Calculated properties

Calculations on rhombohedral Ca₄Pt₃ (space group R3̄m, #166) with MACE-MPA-0 (machine-learned potential) yield a lowest optical phonon at the zone centre (negative if imaginary) of 53.29 cm⁻¹. Calculations on orthorhombic Ti₅Co₆Ni (space group Immm, #71) with PET-OMat-S (machine-learned potential) yield a lowest optical phonon at the zone centre (negative if imaginary) of 108.3 cm⁻¹. With PBEsol, we obtain for tetragonal ZrTa₂Nb₃ (space group P4/mmm, #123) a lowest optical phonon at the zone centre (negative if imaginary) of 52.19 cm⁻¹. Calculations on orthorhombic Ti₂Ni₃Si₄ (space group Cmce, #64) with PBEsol yield a lowest optical phonon at the zone centre (negative if imaginary) of 78.86 cm⁻¹. With MACE-MPA-0 (machine-learned potential), we obtain for hexagonal Mg₃Y₃Ir₂Au (space group P6̄2m, #189) a lowest optical phonon at the zone centre (negative if imaginary) of 73.58 cm⁻¹. Calculations on Pt2AuSn4 (space group R-3m) with PET-OMat-S (machine-learned potential) yield a lowest optical phonon at the zone centre (negative if imaginary) of 41.03 cm⁻¹. With PBEsol, we obtain for rhombohedral HfTaNb₂C₄ (space group R3m, #160) a lowest optical phonon at the zone centre (negative if imaginary) of 109.3 cm⁻¹. With PBEsol, we obtain for trigonal Rh₃NiGa₂ (space group P3̄m1, #164) a lowest optical phonon at the zone centre (negative if imaginary) of 102.4 cm⁻¹. Calculations on Cu2FeAlO4 (space group P-3m1) with PBEsol (remark: doubtful) yield a lowest optical phonon at the zone centre (negative if imaginary) of 67.39 cm⁻¹. With PBEsol, we obtain for tetragonal Ti₂Au₃ (space group P4/nmm, #129) a lowest optical phonon at the zone centre (negative if imaginary) of 50.99 cm⁻¹. With MACE-MPA-0 (machine-learned potential), we obtain for orthorhombic TaNb₁₁ (space group Immm, #71) (remark: doubtful: it relaxed to a cell whose proportions differ from the given one's by over 8%) a lowest optical phonon at the zone centre (negative if imaginary) of 80.89 cm⁻¹. With PET-MAD-S 1.6 (machine-learned potential), we obtain for orthorhombic Sc₆Rh₅Ge (space group Immm, #71) a lowest optical phonon at the zone centre (negative if imaginary) of 86.47 cm⁻¹. With PET-OMat-S (machine-learned potential), we obtain for rhombohedral YGaSe₂ (space group R3̄m, #166) a lowest optical phonon at the zone centre (negative if imaginary) of 55.38 cm⁻¹. With PBEsol, we obtain for trigonal Ru₅RhPt₂ (space group P3m1, #156) a lowest optical phonon at the zone centre (negative if imaginary) of 36.99 cm⁻¹. Calculations on V5Pd7 (space group C2/m) with PET-OMat-S (machine-learned potential) yield a lowest optical phonon at the zone centre (negative if imaginary) of 75.74 cm⁻¹. Calculations on monoclinic Rh₅Cu (space group C2/m, #12) with MACE-MPA-0 (machine-learned potential) yield a lowest optical phonon at the zone centre (negative if imaginary) of 126.5 cm⁻¹. Calculations on orthorhombic Ti₄FeNi (space group Cmmm, #65) with PBEsol yield a lowest optical phonon at the zone centre (negative if imaginary) of 154.9 cm⁻¹. With PBEsol, we obtain for tetragonal WPt₄Cu₃ (space group I4/mmm, #139) a lowest optical phonon at the zone centre (negative if imaginary) of 74.45 cm⁻¹. With MACE-MPA-0 (machine-learned potential), we obtain for tetragonal RhBi₄ (space group P4/nbm, #125) a lowest optical phonon at the zone centre (negative if imaginary) of 29.18 cm⁻¹. Calculations on rhombohedral IrRhCoNi (space group R3m, #160) with PBEsol yield a lowest optical phonon at the zone centre (negative if imaginary) of 99.39 cm⁻¹. Calculations on orthorhombic ZrSbSe (space group Immm, #71) with PBEsol yield a lowest optical phonon at the zone centre (negative if imaginary) of 81.64 cm⁻¹. Calculations on monoclinic Sr₄Ca₃Au₂ (space group C2/m, #12) with PET-MAD-S 1.6 (machine-learned potential) yield a lowest optical phonon at the zone centre (negative if imaginary) of 36.09 cm⁻¹. Calculations on SrIrCoSi2 (space group I-4m2) with SevenNet-0 (machine-learned potential) yield a lowest optical phonon at the zone centre (negative if imaginary) of 95.06 cm⁻¹. With rVV10, we obtain for Ti2Mo3S10 (space group Cm) a lowest optical phonon at the zone centre (negative if imaginary) of 69.94 cm⁻¹. With PBEsol, we obtain for Pd2Si (space group P4/nmm) a lowest optical phonon at the zone centre (negative if imaginary) of 72.70 cm⁻¹. With PBEsol, we obtain for tetragonal Cs₂TeI₄ (space group I4/mmm, #139) a lowest optical phonon at the zone centre (negative if imaginary) of 13.42 cm⁻¹. Calculations on InGaAl3Sb5 (space group Imm2) with PBEsol yield a lowest optical phonon at the zone centre (negative if imaginary) of 37.81 cm⁻¹. With r²SCAN, we obtain for orthorhombic Fe₅CoPt₄ (space group Pmmm, #47) a lowest optical phonon at the zone centre (negative if imaginary) of 36.62 cm⁻¹. With PET-OMAD-S (machine-learned potential), we obtain for Pd8InGa2 (space group Immm) a lowest optical phonon at the zone centre (negative if imaginary) of 78.61 cm⁻¹. With PBEsol, we obtain for orthorhombic LaAuZn₂ (space group Cmcm, #63) a lowest optical phonon at the zone centre (negative if imaginary) of 61.07 cm⁻¹. With EAM (force field), we obtain for Pd8Cu (space group I4/mmm) a lowest optical phonon at the zone centre (negative if imaginary) of 107.3 cm⁻¹. With PBEsol, we obtain for tetragonal Fe₅AlSi₄ (space group P4/mmm, #123) a lowest optical phonon at the zone centre (negative if imaginary) of 90.86 cm⁻¹.